YCe₂LaO₆ (P3m1, no. 156) by HSE -> computed minimum direct band gap 2.87 eV, computed SOC-corrected band gap 2.79 eV
Nb2Mn (I4/mmm), (101) surface, no spin by r²SCAN -> workfunction 3.28 eV
Ba₂Sr₃B₃O₉Br (C222₁, no. 20) by DD-RSH-CAM with spin-orbit coupling -> computed band gap 7.58 eV
CaMnO₄Se (P2₁/c, no. 14) by r²SCAN+U -> crystal density 3.97 g/cc, energy above the convex hull of competing phases 122 meV atom⁻¹